According to PBEsol ΔSCF on r2SCAN geometries, a gallium-for-silicon substitution adjacent to a carbon-for-silicon substitution in alpha-quartz SiO2 (space group P3221) (charge -1, atom: C with 4 O at 1.33 to 1.43 Å, part of the defect) (remark: such values missed their lab check) has a C 1s BE shift referenced to the carbon-on-silicon defect with charge 0 of -1.52 eV.
At the PBEsol ΔSCF on r2SCAN+rVV10 geometries level, a C atom (bonded to H and 2 C, and to O of the surface) of intact adsorbed benzaldehyde on Ru(0001)-(2×2) with 0.25 ML of O in hcp sites (areal coverage of 0.99 per square nanometer) (remark: not checked against measurements; a bond of the surface opens) shows a core-level C 1s binding-energy shift (relative to C bonded to H and 2 C in gaseous benzaldehyde, 1.39 and 1.39 Å from its heavy neighbours, after adding the adsorbate-free surface's work function) of 0.31 eV.